Simulation summary

crystal & space group & case & method & remark & transverse orbital magnetoresistance Δρ/ρ (averaged over three axes, with field times mean free path at 100 T nm) [%] & transverse orbital magnetoresistance Δρ/ρ (averaged over three axes, with field times mean free path at 1000 T nm) [%] & longitudinal orbital magnetoresistance Δρ/ρ (averaged over three axes, with field times mean free path at 100 T nm) [%] & longitudinal orbital magnetoresistance Δρ/ρ (averaged over three axes, with field times mean free path at 1000 T nm) [%] \\
\hline
LaRh3Si2 & Imma & r2SCAN structure, axes c < a < b & LAK + Boltzmann transport with a constant mean free path & not checked against measurements & 1.6 & 70 & 0.52 & 11 \\
ZrIn2 & I41/amd & r2SCAN structure & r2SCAN + SOC + Boltzmann transport with a constant mean free path & not checked against measurements & 2.6 & 61 & 1.2 & 27 \\
Be$_{5}$Sc & P6/mmm, no. 191 & DFT-r2SCAN optimised crystal structure & r2SCAN + Boltzmann transport with a constant mean free path & not checked against measurements & 1.6 & 34 & 0.64 & 14 \\
AlLu$_{2}$Si$_{2}$ & Immm, no. 71 & structure optimized with r2SCAN, axes chosen so that c > b > a & r2SCAN + SOC + Boltzmann transport with a constant mean free path & not checked against measurements & 1.2 & 37 & 0.51 & 13 \\
TlLi$_{2}$ & Cmcm, no. 63 & r2SCAN-optimized geometry with lattice parameters a < c < b & LAK + Boltzmann transport with a constant mean free path & not checked against measurements & 1.6 & 37 & 0.50 & 14 \\
Rh3Ga5 & P-1 & r2SCAN structure, axes a < b < c & PBEsol + Boltzmann transport with a constant mean free path & not checked against measurements & 2.3 & 72 & 0.87 & 18 \\
Ni$_{2}$ScSi$_{2}$ & I4/mmm, no. 139 & DFT-r2SCAN optimised crystal structure & HSE06 + Boltzmann transport with a constant mean free path & not checked against measurements & 0.71 & 23 & 0.36 & 12 \\
In$_{2}$Ir & Fddd, no. 70 & structure optimized with r2SCAN, axes chosen so that c > b > a & HSE06 + Boltzmann transport with a constant mean free path & not checked against measurements & 3.6 & 81 & 1.8 & 32 \\
CuLa$_{2}$Ge$_{6}$ & Amm2, no. 38 & relaxed using the r2SCAN functional, b the shortest axis and c the longest & LAK + Boltzmann transport with a constant mean free path & not checked against measurements & 3.7 & 95 & 1.4 & 19 \\
C15 Pt$_{2}$La & Fd$\bar{3}$m, no. 227 & DFT-r2SCAN optimised crystal structure & r2SCAN + SOC + Boltzmann transport with a constant mean free path & not checked against measurements & 1.4 & 59 & 0.42 & 10 \\
α-BiLi & - & DFT-r2SCAN optimised crystal structure & r2SCAN + Boltzmann transport with a constant mean free path & not checked against measurements & 1.2 & 28 & 0.25 & 5.6 \\
ZnIr$_{2}$B$_{2}$ & I4/mmm, no. 139 & DFT-r2SCAN optimised crystal structure & PBEsol + Boltzmann transport with a constant mean free path & not checked against measurements & 3.2 & 93 & 1.5 & 20 \\
rock-salt SnAs & - & DFT-r2SCAN optimised crystal structure & r2SCAN + Boltzmann transport with a constant mean free path & not checked against measurements & 0.24 & 9.0 & 0.059 & 3.4 \\
Al$_{3}$CuLa & I4mm, no. 107 & DFT-r2SCAN optimised crystal structure & r2SCAN + SOC + Boltzmann transport with a constant mean free path & not checked against measurements & 0.80 & 25 & 0.37 & 11 \\
HgKAs & P6$_{3}$/mmc, no. 194 & DFT-r2SCAN optimised crystal structure & r2SCAN + Boltzmann transport with a constant mean free path & not checked against measurements; without dispersion, so weakly bound layers or chains may lie too far apart; its Fermi surface is small, so slight doping could change this greatly; it has a gap, or nearly one, in some functional, so may be no metal & 7.7 & 310 & 1.2 & 8.1 \\
half-Heusler CuMgSb & F$\bar{4}$3m, no. 216 & DFT-r2SCAN optimised crystal structure & r2SCAN + SOC + Boltzmann transport with a constant mean free path & not checked against measurements & 1.7 & 85 & 0.90 & 16 \\
epsilon-HfH2 & I4/mmm & r2SCAN structure & r2SCAN + Boltzmann transport with a constant mean free path & not checked against measurements & 1.5 & 70 & 0.80 & 23 \\
orthorhombic NiTiSi & Pnma, no. 62 & relaxed using the r2SCAN functional, b the shortest axis and c the longest & LAK + Boltzmann transport with a constant mean free path & not checked against measurements & 3.7 & 120 & 1.3 & 17 \\
Au2ScAl & Fm-3m & r2SCAN structure & PBEsol + Boltzmann transport with a constant mean free path & not checked against measurements & 1.3 & 41 & 0.83 & 11 \\
NaGe$_{6}$As$_{6}$ & C2/m, no. 12 & r2SCAN-relaxed structure, b < c < a & HSE06 + Boltzmann transport with a constant mean free path & not checked against measurements & 2.1 & 60 & 1.0 & 22 \\
LuPdSn & P-62m & r2SCAN structure & r2SCAN + Boltzmann transport with a constant mean free path & not checked against measurements & 1.3 & 34 & 0.61 & 14 \\
Au$_{3}$SrGe & P4/nmm, no. 129 & DFT-r2SCAN optimised crystal structure & HSE06 + Boltzmann transport with a constant mean free path & not checked against measurements & 2.1 & 51 & 0.99 & 22 \\
OsY$_{3}$ & Pnma, no. 62 & at the r2SCAN equilibrium geometry, lattice constants ordered c < a < b & HSE06 + Boltzmann transport with a constant mean free path & not checked against measurements & 4.0 & 88 & 2.6 & 45 \\
Mo2SbS2 & P21/m & r2SCAN structure, axes b < a < c & r2SCAN + SOC + Boltzmann transport with a constant mean free path & not checked against measurements & 0.69 & 31 & 0.38 & 15 \\